DFT (LDA) run on SrS2 (strontium sulfide) (Immm) finished: lowest optical phonon at the zone centre (negative if imaginary) = 115.8 cm⁻¹
PET-MAD-S 1.6 (machine-learned potential) run on CuYS2 (copper yttrium sulfide) (Pnma) finished: mean lattice thermal conductivity at 300 K = 2.171 W/(m K), mean lattice thermal conductivity at 300 K with a single isotope of each element = 2.176 W/(m K)
PET-OMat-S (machine-learned potential) run on Zr2TiRh3 intermetallic (P4/mmm) finished: energy of formation = -0.75 eV/atom
DFT (r2SCAN) run on wolframite-type InVO4 (P2/c), at 3 GPa finished: static permittivity = 30.6
PBEsol+DMFT run on YMo2B6 (P6/mmm) finished: largest lasting moment of a d shell in the paramagnet = 0.240 μB, largest instantaneous moment of a d shell = 1.764 μB, mass enhancement of the quasiparticles = 1.182
DFT (r2SCAN) run on Ba2SrInC (barium strontium indium carbide) (P4/mmm) finished: energy of formation = 0.12 eV/atom
hybrid DFT (HSE06) run on AlGa2AsS3 (Cm) finished: volume = 22.8 Å³/atom
r2SCAN+D3(BJ) run on β-HfNBr finished: lowest optical phonon at the zone centre (negative if imaginary) = 83.45 cm⁻¹
DFT (r2SCAN) run on LaAuCdGe2 (lanthanum gold cadmium germanide) (I-4m2) finished: volume = 21.8 Å³/atom
MS2 run on Ti2InAlC (titanium indium aluminum carbide) (P4/mmm) (remark: doubtful: it includes the strain energy of another functional's geometry) finished: energy of formation = -0.37 eV/atom
DFT (r2SCAN) run on MgTlF3 (Pm-3m), at 4 GPa finished: lattice constant a = 4.020 Å, density = 7.305 g/cm³, mean distance to the nearest neighbour = 2.176 Å, shortest distance from F to its first shell of neighbours = 2.010 Å, longest distance from F to its first shell of neighbours = 2.010 Å, change in volume = -4.391 %
DFT (LDA) run on SrNiSeO6 (P312), at 2 GPa (remark: doubtful) finished: static permittivity = 10.6